Computed values

compound	space group	functional	result
Ni₉S₁₀	P1̄, no. 2	r²SCAN	volume 14.3 Å³ per atom
K₂LaO₄Pu	P2/m, no. 10	r2SCAN+U	electrons per atom (filled shells, K 3p) 5.9; band centre from the valence band top (filled shells, K 3p) -14.82 eV; electrons per atom (filled shells, La 5d) 1.2; band centre from the valence band top (filled shells, La 5d) -3.92 eV; electrons per atom (filled shells, La 4f) 0.2; band centre from the valence band top (filled shells, La 4f) -3.11 eV
antiperovskite CMgNi₃	-	r²SCAN	absorption of a small sphere in water (400 to 700 nm) 20 μm²/μm³; absorption of a small sphere in water (700 to 1350 nm) 8.3 μm²/μm³
AsLa₆P₂Te₃	C2/m, no. 12	r2SCAN+rVV10	absorption of a small sphere in water (400 to 700 nm) 7.5 μm²/μm³; absorption of a small sphere in water (700 to 1350 nm) 17 μm²/μm³
S₂TiV	Pmma, no. 51	r²SCAN	colour CIELAB (L*) 69; colour CIELAB (a*) 1; colour CIELAB (b*) 7; colour CIELAB (C*) 7
Hf₂Ni	C2/m, no. 12	r²SCAN	interband ε2 (0.5 eV) 54; interband ε2 (0.75 eV) 46; interband ε2 (1 eV) 39; interband ε2 (1.25 eV) 34; interband ε2 (1.5 eV) 31; interband ε2 (2 eV) 22
Ba2Mg4InSn3	P-4m2	r²SCAN	interband ε2 (0.5 eV) 15; interband ε2 (0.75 eV) 11; interband ε2 (1 eV) 12; interband ε2 (1.25 eV) 12; interband ε2 (1.5 eV) 13; interband ε2 (2 eV) 15
C₁₆H₁₆N₂OS	P1̄, no. 2	r2SCAN+rVV10	volume 9.7 Å³ per atom
Ga₇LaPd₅	Imm2, no. 44	r²SCAN	states at the Fermi level per eV per atom of its element (La 5d) 0.69; states at the Fermi level per eV per atom of its element (La 4f) 0.057; states at the Fermi level per eV per atom of its element (Pd 4d) 0.30; states at the Fermi level per eV per atom of its element (Ga 4s) 0.049; states at the Fermi level per eV per atom of its element (Ga 4p) 0.29
As₂Ba₃S₈	P2₁/c, no. 14	r2SCAN+rVV10	energy above hull 0.0 meV/atom; cohesive energy 4.21 eV/atom; density 3.91 g/cm³
Fe₃NTi₃	Fd3̄m, no. 227	r²SCAN	site moments (Ti) -0.44 μB; site moments (N) 0.04 μB
GeRh₂Sb	Pmc2₁, no. 26	r²SCAN	mean Bader charge (Rh) -0.46 e; mean Bader charge (Ge) 0.39 e; mean Bader charge (Sb) 0.54 e
AlMnS₇Y₃	P6₃, no. 173	r²SCAN	electron mass (in the ab plane) 3.6 m_e; electron mass (along c) 1.3 m_e
AgF₆Li₂	P4₂/mnm, no. 136	r²SCAN	calculated band gap 0.67 eV
AuPZr₂	R3̄m, no. 166	r²SCAN	shear modulus 53.4 GPa; Young's modulus 141 GPa; Poisson ratio 0.32; density 8.50 g/cm³; hydrostatic bulk modulus 130 GPa; universal anisotropy index 2.0
N₆Th₃V	Cmc2₁, no. 36	HSE	calculated gap of one spin 3.54 eV